Computed values

Q: What does DFT-r2SCAN give for FeGa₁₂Tb₄ [No. 229]?
A: The average Bader volume of Tb is 17.0 Å^3, the average Bader volume of Fe is 14.8 Å^3 and the average Bader volume of Ga is 19.2 Å^3.

Q: What does r²SCAN+U give for Fe2V4O13 [P21/c]?
A: The calculated minimum direct band gap is 2.60 eV.

Task: estimate the DFT-r2SCAN result for ScTaCo2Sb2 [Pmn21].
Answer: minimum tantalum–cobalt bond distance d_min 2.41 Å, minimum cobalt–antimony bond distance d_min 2.51 Å and minimum scandium–cobalt bond distance d_min 2.61 Å

Task: estimate the DFT-r2SCAN result for Y3Mg3RhIr2 [P-62m].
Answer: calculated band gap in the presence of spin-orbit coupling 0.00 eV

Q: What does DFT-r2SCAN give for CoRhZr₂ [No. 26]?
A: The net magnetization is 0.0 μB/atom.

Q: What does DFT-r2SCAN give for Cu₂O₄Zn [No. 57]?
A: The net magnetization is 0.0 μB/atom.

Q: What does DFT-HSE06 give for BaO₂₁V₈ [No. 2]?
A: The calculated band gap is 2.4 eV.

Q: What does DFT-r2SCAN give for InLi₂Rh [No. 216]?
A: The free-carrier plasma frequency is 6.25 eV, the square root of the mean-square Fermi velocity is 8.30 ×10⁵ m/s and the interconnect figure of merit ρλ is 10.6 ×10⁻¹⁶ Ω m².

Task: estimate the DFT-r2SCAN result for Ba₂BiInO₆ [No. 201].
Answer: calculated band gap 0.5 eV

Q: What does DFT-r2SCAN give for BaCuMg [No. 139]?
A: The real part ε_1 of the complex permittivity for 633 nm light is -9.1 and the imaginary part of the dielectric constant at a wavelength of 633 nm is 7.6.

Q: What does DFT-r2SCAN give for Hf₂La₃N₆ [No. 139]?
A: The N(E_F) including spin-orbit coupling is 0.24 per eV per atom and the cohesion energy calculated with SO coupling is 6.36 eV/atom.

Task: estimate the r²SCAN+rVV10 result for BaSrAg2As2 [P-3m1].
Answer: density of states effective mass for electrons 0.085 m0, N_c at 300 K 6.2e+17 per cm³, energy of the next conduction band above the lowest one 0.56 eV, effective mass of holes 0.18 m0, hole DOS mass m_dh 0.35 m0 and VB effective density of states at 300 K 5.3e+18 per cm³